manganese metavanadate in C2/m, neutral missing O atom (Va_O) (site 3 of 3), periodic cell with 27 atoms by PBEsol -> net spin magnetisation per cell 15 μB, max. atomic spin moment m_s 3.634 μB
ordered AlAs0.5Sb0.5 in P3m1, neutral missing As atom (VAs), periodic cell with 36 atoms by r2SCAN+rVV10 (remark: doubtful) -> net spin magnetisation per cell 0.319 μB, max. atomic spin moment m_s 0.014 μB